First-principles data

the reaction cyclo[CH(SiI3)CHCHCHCH]* → cyclo[CH(SiI2)CHCHCHCH]* + I* on Co/Si-terminated CoSi2(110); harmonic transition-state theory on RPBE//rev-vdW-DF2 (remark: DFT didn't follow the whole path); log10 of the forward rate constant in s⁻¹ (200 °C) 5.2; log10 of the forward rate constant in s⁻¹ (300 °C) 6.6; log10 of the forward rate constant in s⁻¹ (400 °C) 7.6; log10 of the backward rate constant in s⁻¹ (300 °C, per site at unit coverages) -1.5; log10 of the reaction probability per collision from the gas (300 °C) -15.0
CH$_3$N(CH$_3$)CH$_2$C(CH$_3$)O elimination step Cu(CH$_3$N(CH$_3$)CH$_2$C(CH$_3$)O)* ⟶ Cu* + CH$_3$N(CH$_3$)CH$_2$C(CH$_3$)O* on an η2-CuAl(001) slab with mixed Al/Cu termination (lattice axes b < c < a); harmonic transition-state theory on RPBE//rev-vdW-DF2 (remark: the saddle has no imaginary mode on a rigid slab); log10 of the forward rate constant in s⁻¹ (200 °C) 5.8; log10 of the forward rate constant in s⁻¹ (300 °C) 7.0; log10 of the forward rate constant in s⁻¹ (400 °C) 7.8; log10 of the backward rate constant in s⁻¹ (300 °C, per site at unit coverages) 7.3
CH$_3$NH* splitting into CH$_3$* and NH* on the (110) facet of D0₂₃-ZrAl$_3$, Al-terminated; harmonic transition-state theory on optB88-vdW//rev-vdW-DF2 (remark: the same calculation in rev-vdW-DF2 missed its lab check on barriers); log10 of the forward rate constant in s⁻¹ (200 °C) -6.8; log10 of the forward rate constant in s⁻¹ (300 °C) -3.1; log10 of the forward rate constant in s⁻¹ (400 °C) -0.6; log10 of the backward rate constant in s⁻¹ (300 °C, per site at unit coverages) -7.7
SiH$_2$I–I bond-breaking step SiH$_2$I$_2$* → SiH$_2$I* + I* on Si-terminated NbSi$_2$(10$\bar{1}$2) with 3.9 N(CH$_3$)$_2$ nm⁻² preadsorbed, in-plane cell area 1.53 nm²; harmonic transition-state theory on RPBE//rev-vdW-DF2 (remark: an adsorbed state may be short-lived; it may split as it lands; the layer rearranges into a higher form than its reference, and a lower one may exist; only an estimate, as no saddle converged; the reactant is unbound in this method, so this means little); log10 of the forward rate constant in s⁻¹ (200 °C) -9.9; log10 of the forward rate constant in s⁻¹ (300 °C) -6.0; log10 of the forward rate constant in s⁻¹ (400 °C) -3.3
the reaction Ru(Me-amd)2(CO)2* → Ru(Me-amd)2(CO)* + CO* on Ru(0001) precovered with 13.2 Al per nm², 1.59 nm² cell, Me-amd: N,N'-dimethylacetamidinate; harmonic transition-state theory on RPBE//rev-vdW-DF2 (remark: the surface itself rearranges; the search may have missed a lower arrangement of the layer; may be too fast, as any rise to the separated fragments isn't counted; the reactant is unbound in this method, so this means little); log10 of the forward rate constant in s⁻¹ (200 °C) -18.3; log10 of the forward rate constant in s⁻¹ (300 °C) -13.5; log10 of the forward rate constant in s⁻¹ (400 °C) -10.1
the reaction CH3CH2OH* → CH3CHOH* + H* on Mo(110) precovered with 10.7 O per nm², 1.12 nm² cell; harmonic transition-state theory on r2SCAN+rVV10//rev-vdW-DF2 (remark: the same calculation in rev-vdW-DF2 missed its lab check on clean surfaces' barriers; the layer has a lower arrangement that the search missed); log10 of the forward rate constant in s⁻¹ (200 °C) 0.1; log10 of the forward rate constant in s⁻¹ (300 °C) 2.2; log10 of the forward rate constant in s⁻¹ (400 °C) 3.7
reaction MoH2Cp2* → MoH2(cyclo[CCHCHCHCH])(Cp)* + H* on Mo/Si-terminated tetragonal MoSi2(110); harmonic transition-state theory on optB88-vdW//rev-vdW-DF2 (remark: the same calculation in rev-vdW-DF2 missed its lab check on barriers); log10 of the forward rate constant in s⁻¹ (200 °C) 8.5; log10 of the forward rate constant in s⁻¹ (300 °C) 9.3; log10 of the forward rate constant in s⁻¹ (400 °C) 9.8; log10 of the reaction probability per collision from the gas (300 °C) 0.0
TiCl$_4$* + H* ⟶ TiCl$_3$* + HCl* over the Si-terminated C54-phase TiSi$_2$(111) slab precovered with 17.6 H atoms per nm², in-plane cell area 1.36 nm²; harmonic transition-state theory on RPBE//rev-vdW-DF2 (remark: the surface itself rearranges; the layer has a lower arrangement that the search missed; the barrier may be too high, as the path starts above the reactants' lowest state; the layer rearranges into a higher form than its reference, and a lower one may exist; the search may have missed a lower arrangement of the layer; may include a further rebuilding of the surface; may be too fast, as any rise to the separated fragments isn't counted); log10 of the forward rate constant in s⁻¹ (200 °C, per site at unit coverages) -8.8; log10 of the forward rate constant in s⁻¹ (300 °C, per site at unit coverages) -4.9; log10 of the forward rate constant in s⁻¹ (400 °C, per site at unit coverages) -2.2
surface reaction cyclo[C(CH$_2$CO)CHCHCHCH](ads) → cyclo[C(CH$_2$C)CHCHCHCH](ads) + O(ads) on Ir(100); harmonic transition-state theory on RPBE//rev-vdW-DF2; log10 of the forward rate constant in s⁻¹ (200 °C) 2.9; log10 of the forward rate constant in s⁻¹ (300 °C) 4.7; log10 of the forward rate constant in s⁻¹ (400 °C) 5.9; log10 of the backward rate constant in s⁻¹ (300 °C, per site at unit coverages) 5.1
elementary step Rh(MeNC(Me)NMe)(CO)$_2$* → Rh(CH$_3$NC(CH$_3$)NCH$_2$)(CO)$_2$* + H* on a NH-precovered (5.7 nm⁻²) Rh(111) slab, 1.57 nm² cell, Me-amd: N,N'-dimethylacetamidinate; harmonic transition-state theory on optB88-vdW//rev-vdW-DF2 (remark: the same calculation in rev-vdW-DF2 missed its lab check on clean surfaces' barriers; may be too fast, as any rise to the separated fragments isn't counted); log10 of the forward rate constant in s⁻¹ (200 °C) 3.3; log10 of the forward rate constant in s⁻¹ (300 °C) 4.6; log10 of the forward rate constant in s⁻¹ (400 °C) 5.6; log10 of the reaction probability per collision from the gas (300 °C, if the layer doesn't block it) 0.0
step in which adsorbed HfNBr$_3$ and adsorbed H react to give adsorbed HfNBr$_2$ and adsorbed HBr on Hf/N-terminated HfN(100); harmonic transition-state theory on rev-vdW-DF2 (remark: this method missed its lab check on barriers; freeing the products takes more than this barrier; a much lower path may exist; the path's real top is probably higher; only an estimate, as no saddle converged; a reactant or product has no intact minimum); log10 of the forward rate constant in s⁻¹ (200 °C, per site at unit coverages) -15.2; log10 of the forward rate constant in s⁻¹ (300 °C, per site at unit coverages) -10.2; log10 of the forward rate constant in s⁻¹ (400 °C, per site at unit coverages) -6.8
surface reaction CoH(PF$_3$)$_4$_ads → Co(PF$_3$)$_4$_ads + H_ads on single-crystal Co(0001); harmonic transition-state theory on rev-vdW-DF2 (remark: this method missed its lab check on barriers; it probably has a faster way to split); log10 of the forward rate constant in s⁻¹ (200 °C) 10.6; log10 of the forward rate constant in s⁻¹ (300 °C) 11.0; log10 of the forward rate constant in s⁻¹ (400 °C) 11.3; log10 of the backward rate constant in s⁻¹ (300 °C, per site at unit coverages) 5.7; log10 of the reaction probability per collision from the gas (300 °C) -2.1
the reaction RuO4* → RuO3* + O* on Ru/Si-terminated CsCl-type RuSi(110) precovered with 16.5 Ru per nm², 0.97 nm² cell; harmonic transition-state theory on rev-vdW-DF2 (remark: this method missed its lab check on clean surfaces' barriers; the surface itself rearranges; it may split as it lands; the program warned about an electronic state; may be too fast, as any rise to the separated fragments isn't counted); log10 of the forward rate constant in s⁻¹ (200 °C) 10.8; log10 of the forward rate constant in s⁻¹ (300 °C) 11.2; log10 of the forward rate constant in s⁻¹ (400 °C) 11.4
the reaction AlCl3* → AlCl2* + Cl* on Al/Ni-terminated NiAl(110) precovered with 3.2 CH2CHCH2 per nm², 0.94 nm² cell; harmonic transition-state theory on optB88-vdW//rev-vdW-DF2 (remark: the same calculation in rev-vdW-DF2 missed its lab check on clean surfaces' barriers; the surface itself rearranges; may be too fast, as any rise to the separated fragments isn't counted); log10 of the forward rate constant in s⁻¹ (200 °C) 6.9; log10 of the forward rate constant in s⁻¹ (300 °C) 7.9; log10 of the forward rate constant in s⁻¹ (400 °C) 8.6
elementary step MoCl$_4$* → MoCl$_3$* + Cl* on the Si termination of Mo$_3$Si(110) at 14.8 nm⁻² H precoverage, in-plane cell area 1.35 nm²; harmonic transition-state theory on rev-vdW-DF2 (remark: this method missed its lab check on clean surfaces' barriers; an adsorbed state may be short-lived; the saddle has no imaginary mode on a rigid slab; the layer rearranges into a higher form than its reference, and a lower one may exist; may be too fast, as any rise to the separated fragments isn't counted); log10 of the forward rate constant in s⁻¹ (200 °C) 7.9; log10 of the forward rate constant in s⁻¹ (300 °C) 8.7; log10 of the forward rate constant in s⁻¹ (400 °C) 9.3
the reaction Al(CH3CH(CH2)CH3)(acac)* → Al(acac)* + CH3CH(CH2)CH3* on Al/Ru-terminated RuAl(110), acac: acetylacetonate; harmonic transition-state theory on optB88-vdW//rev-vdW-DF2 (remark: the same calculation in rev-vdW-DF2 missed its lab check on barriers); log10 of the forward rate constant in s⁻¹ (200 °C) 2.5; log10 of the forward rate constant in s⁻¹ (300 °C) 4.6; log10 of the forward rate constant in s⁻¹ (400 °C) 6.1; log10 of the backward rate constant in s⁻¹ (300 °C, per site at unit coverages) 5.0